Simulation summary

RPBE//r²SCAN+rVV10 gives the reaction N-H* + Ru(EtCp)(dmpd) → N-Ru(EtCp)* + Hdmpd (first ligand exchange; dmpd = 2,4-dimethylpentadienyl) on β-Si3N4 (0001) surface with NH2 and NH densities of 6.0 and 6.0 nm⁻², respectively (1.50 nm² cell) (remark: r2SCAN+rVV10 missed its lab check on barriers) a barrier height referenced to the adsorbed state of 2.74 eV, a transition-state energy relative to the separated reactants of 3.04 eV, an Ea,rev (from adsorbed products) of 0.36 eV and a max(Ej − Ei) over all states i and later states j of the reaction path, including the desorbed state of 3.04 eV.
optB88-vdW//r²SCAN+rVV10 gives the reaction O-H* + Ru(EtCp)(NC4H4) → O-Ru(NC4H4)* + EtCpH (Ru(EtCp)(NC4H4) = (ethylcyclopentadienyl)(pyrrolyl)ruthenium) on methylated a-SiO2 (SiOCH model) with 2.8 Si-CH3 and 1.4 OH per nm² (1.45 nm² cell) (remark: r2SCAN+rVV10 missed its lab check on barriers; a lower path may exist; one patch of a glass that a learned potential made; the slab may have a lower form) a surface reaction barrier starting from the adsorbed state of 2.27 eV and a transition-state energy relative to the separated reactants of 0.99 eV.
r²SCAN+rVV10 predicts that the reaction Cl* + H* → HCl(g) (recombinative desorption) at the two atoms of one dimer (Si-Cl and Ge-H) on otherwise adsorbate-free Si0.5Ge0.5(001) 2×1 surface, epitaxially strained to Si (−2.0%) (2.36 nm² cell) (remark: this method missed its lab check on barriers; no saddle was found; one random arrangement of the alloy) has an Ea of 2.50 eV and a max(Ej − Ei) over all states i and later states j of the reaction path, including the desorbed state of 2.50 eV.
HSE06-D3(BJ)//r²SCAN+rVV10 gives the reaction GeH3C4H9(g) → GeH2C4H9* + H* (dissociative adsorption) at the two atoms of one dimer (bare Si and bare Si) on bare silicon (001) wafer surface, 2×1 reconstructed (2.36 nm² cell) (remark: r2SCAN+rVV10 missed its lab check on barriers) a barrier height referenced to the adsorbed state of 0.32 eV, a transition-state energy relative to the separated reactants of -0.70 eV and an Ea,rev of 2.14 eV.